First-principles data

| Crystal | Space group | Case | Functional | Remark | Result |
|---|---|---|---|---|---|
| Al5 As8 B1 Ga2 | Fmm2, orthorhombic | neutral As vacancy (V_As) (site 2 of 4), simulation box of 32 atoms | r2SCAN+rVV10 | - | largest spin moment on one atom 0.138 μB |
| intermetallic VMnAl2 | F-43m, cubic | (110)-oriented surface, thickness t = 16.6 Å | r2SCAN+rVV10 | doubtful | largest spin moment on one atom 3.353 μB |
| Cs3CrF6 (cesium chromium fluoride) | Fm-3m, cubic | - | HSE06 | - | largest spin moment on one atom 2.587 μB |
| KHoS2 (potassium holmium sulfide) | R-3m, rhombohedral | - | PBEsol+SOC | not the ground state | largest spin moment on one atom 3.638 μB; largest orbital moment on one atom, in size 3.838 μB |